gaseous AlH3(SMe2), name: (dimethyl sulfide)trihydridoaluminium / binary-encounter-Bethe (BEB) theory on Hartree-Fock orbitals with an ωB97M-V threshold (remark: not checked against measurements) / electron-impact ionization rate coefficient (Maxwellian electrons, kT = 2 eV): 4.7e-16 m³/s / electron-impact ionization rate coefficient (Maxwellian electrons, kT = 3 eV): 3.6e-15 m³/s / electron-impact ionization rate coefficient (Maxwellian electrons, kT = 5 eV): 2.2e-14 m³/s / electron-impact ionization rate coefficient (Maxwellian electrons, kT = 10 eV): 1.1e-13 m³/s
gas-phase reaction Sb(OMe)3 + NH3 → Sb(NH2)(OMe)2 + MeOH / transition-state theory on PBE0-D3(BJ) (remark: not checked against measurements; the barrier from the reactants' complex may be much higher) / log10 of the rate per molecule in s⁻¹ under 100 Pa of the co-reactant (200 °C): -2.7 / log10 of the rate per molecule in s⁻¹ under 100 Pa of the co-reactant (300 °C): -1.9 / log10 of the rate per molecule in s⁻¹ under 100 Pa of the co-reactant (400 °C): -1.3
amorphous Al2O3 with 7.2 OH per nm², tricarbonyl(trimethylenemethane)ruthenium adsorbed, 1.11 nm² cell / transition-state theory on rev-vdW-DF2//r2SCAN+rVV10 (remark: not checked against measurements; one patch of a glass that a learned potential made; the slab has a lower form) / Arrhenius activation energy of molecular desorption (250 °C): 0.56 eV / log10 of the rate constant of molecular desorption in s⁻¹ (150 °C): 10.7 / log10 of the rate constant of molecular desorption in s⁻¹ (250 °C): 12.0 / log10 of the rate constant of molecular desorption in s⁻¹ (350 °C): 12.9
Rh₃Se₈ [No. 148], after r2SCAN structural relaxation / LAK / mean Fermi velocity: 4.13 ×10⁵ m/s
isolated neutral Ti–Se atom pair, pair energy minus the sum of the isolated-atom energies, lowest state found / scalar-relativistic MP2 (remark: not checked against measurements) / interaction energy (0.6 Å apart): 712.8 eV / interaction energy (0.7 Å apart): 433.9 eV / interaction energy (0.8 Å apart): 275.7 eV / interaction energy (0.9 Å apart): 176.2 eV / interaction energy (1 Å apart): 112.7 eV / interaction energy (1.2 Å apart): 45.93 eV
amorphous InGaZnO4 of low density (5.24 g/cm³), O atom (bonded to 2 In and 1 Ga; 3.53 Å from the defect) at interstitial H (charge +1; as a hydroxyl; nearest metals Ga at 2.4 Å, In at 2.6 Å, Zn at 3.2 Å, Zn at 3.4 Å and Ga at 3.8 Å) / DFT (r2SCAN) (remark: not checked against measurements; a learned potential made the glass; the structure isn't a minimum in HSE06; without the cell's charged background, about 0.2 eV higher per unit of positive charge; with the core hole its sign may differ) / initial-state O 1s binding-energy shift (relative to its element's mean in the defect-free film): -0.11 eV / initial-state O 1s binding-energy shift (relative to the same atom without the defect): 0.06 eV
Ca-substituted polar orthorhombic Hf₀.₅Zr₀.₅O₂ with Ca on 3.12% of cation sites and 1.56% of the O sites vacant to compensate it, (111) film, in-plane biaxial strain -3%, a single quasi-random Zr₁₆Hf₁₅CaO₆₃ configuration / r2SCAN+rVV10 (remark: not checked against measurements) / mean static permittivity (at fixed strain): 22.7 / static permittivity normal to the film (at fixed strain): 24.7 / mean optical permittivity: 4.85 / static permittivity along the long axis a (at fixed strain): 18.8 / static permittivity along b (at fixed strain): 22.6 / static permittivity along the polar axis c (at fixed strain): 26.8
MoSi₂ [No. 139], Mo lattice sites left vacant at random, 3.2 defects per 100 lattice sites, i.e. 10% of the Mo sublattice / DFT-PBEsol / density: 6.02 g/cm³ / volume change from the perfect crystal with as many sites (uncertain by 0.5 points or more): -0.9 %
wz-ZnO alloyed with Se at an anion fraction of 2.08%, fully relaxed Zn₄₈O₄₇Se supercell / r2SCAN+rVV10 (remark: not checked against measurements) / static permittivity perpendicular to c (at fixed strain): 8.91 / static permittivity along c (at fixed strain): 9.77
bare Ru(0001), reaction HfCl4 → HfCl3* + Cl* at a full inhibitor layer of iodoethane (bound by EtI → C2H4* + I* + ½ H2; 2.5 per nm²), 1.57 nm² cell / r2SCAN+rVV10 (remark: not checked against measurements; an unconfirmed saddle; the inhibitors move aside, over an unknown barrier) / transition-state energy (relative to the separated reactants): 0.35 eV / activation barrier (from the adsorbed state): 0.93 eV / shift of the transition-state energy by the inhibitor (inhibited less uninhibited surface, each at its best site): 3.17 eV
bare W(110), (cyclopentadienyl)tris(dimethylamido)zirconium adsorbed on a full inhibitor layer of aniline (bound by aniline → C6H6N* + ½ H2; 2.0 per nm²), less one molecule per cell,, 1.48 nm² cell / transition-state theory on r2SCAN+rVV10 (remark: not checked against measurements; with estimated vibrations) / Arrhenius activation energy of molecular desorption (250 °C): 1.75 eV / log10 of the prefactor of molecular desorption in s⁻¹ (250 °C): 24.1 / log10 of the rate constant of molecular desorption in s⁻¹ (150 °C): 3.3 / log10 of the rate constant of molecular desorption in s⁻¹ (250 °C): 7.3 / log10 of the rate constant of molecular desorption in s⁻¹ (350 °C): 10.0
BI₃(ads) on Mo(110) / rev-vdW-DF2 (remark: some starts fell apart, so it may be short-lived) / zero-point energy change on adsorption: 0 eV / net Bader charge on the adsorbate: -0.27 e / work function change on adsorption (one adsorbate per 1.12 nm²): -0.67 eV / highest harmonic wavenumber of the adsorbate: 664 cm-1
non-crystalline SiCN hydrogenated to 39 at.% H (cell formula Si₃₆N₂₂C₂₈H₅₄), reaction Si-N + NH3 → Si-NH2 + H-N of one molecule with one Si-N bond, at one 1.77 Å bond picked for a low transition state, with the attacked Si bonded to 2 N and 2 C, and the leaving N to 1 H and 2 Si at angles of 116° and 118° to the bond, in the product / r2SCAN+rVV10 (remark: the glass is a bond-switching model) / distance from the attacked Si to the leaving N: 2.28 Å / distance from the attacked Si to the molecule's N: 1.74 Å / distance from the molecule's N to the transferred H: 2.51 Å / distance from the leaving N to the transferred H: 1.02 Å
aqueous reaction H2O + [BF2(OH)(OSiH3)]⁻ → [BF2(OH)2]⁻ + SiH3(OH), in pure water, 1 M undissociated molecules, continuum solvation only / r2SCAN-D4/SMD//B3LYP-D4 (remark: checked against only a few measurements) / Gibbs energy of reaction at 25 °C: 6.3 kJ/mol
amorphous TiO₂ with 4.1×10¹⁴ OH/cm², reaction Ru(PhEt)(Et-chd) → Ru(PhEt)* + Et-chd (Ru(PhEt)(Et-chd) = (1-ethyl-1,4-cyclohexadiene)(ethylbenzene)ruthenium), surface cell area 1.46 nm², p = 10 Pa / transition-state theory on rev-vdW-DF2//r2SCAN+rVV10 (remark: this method missed its lab check on sticking probabilities; a higher saddle may lie on the way; a lower path may exist; an upper limit; crowded by its periodic images; its electronic state is in doubt; may be too low, as electrons probably enter the slab's coarsely sampled conduction band; one patch of a glass that a learned potential made) / log10 of the net rate per site in s⁻¹, ignoring competing reactions (150 °C): -8.0 / log10 of the net rate per site in s⁻¹, ignoring competing reactions (250 °C): -5.8 / log10 of the net rate per site in s⁻¹, ignoring competing reactions (350 °C): -4.4 / log10 of the net rate per site in s⁻¹, ignoring competing reactions (450 °C): -3.4
amorphous SiO2 with 4.1 OH per nm², bis(tert-butylimido)bis(dimethylamido)molybdenum adsorbed on a full inhibitor layer of trimethoxy(propyl)silane (bound by Si(nPr)(OMe)3 + H* → SiC5H13O2* + CH4O; 2.8 per nm²), less one molecule per cell,, 1.45 nm² cell / HSE06-D3(BJ)//r2SCAN+rVV10 (remark: not checked against measurements; one patch of a glass that a learned potential made; the slab has a lower form) / molecular adsorption energy (negative if bound): -1.00 eV